Computed values

* orthorhombic LaYMn₂Ru₂P₄ in C222: MACE-MPA-0 (machine-learned potential) cell volume per atom 15.7 Å^3/atom
* Sc2GaAlN4 in P4/mmm, at 1.5 GPa: HSE12 calculated minimum direct band gap 2.296 eV
* monoclinic ordered Hf₀.₅Zr₀.₅Ta₀.₅Nb₀.₅Ge in C2/c: HSE06 ΔEf -0.75 eV/atom
* LaScNiCu in Amm2: PET-OMat-S (machine-learned potential) bulk modulus K 59 GPa